Simulation summary

Formula; Symmetry; System; Method; Remark; Result
ZnPd2Pt5; I4/mmm; aluminum-for-platinum substitution (next to 8 Pt and 4 Zn), 1/25 substitution; DFT (PBEsol); -; density of states within about 0.4 eV of the Fermi energy 0.914 states/eV per atom
Rh5Ge7; I4mm; neutral Rh vacancy (5-fold site), 36-atom cell, Ge-rich; DFT (PBEsol); -; defect formation enthalpy ΔH_f 1.85 eV
Y5S7; C2/m; neutral S vacancy (site 4 of 4), 36-atom cell, S-rich; MACE-MPA-0 (machine-learned potential); -; defect formation enthalpy ΔH_f 4.37 eV
BiLa3O; R-3m; nitrogen-for-oxygen substitution, 1/9 substitution; DFT (LDA); doubtful: it includes the strain energy of another functional's geometry; substitutional energy 2.52 eV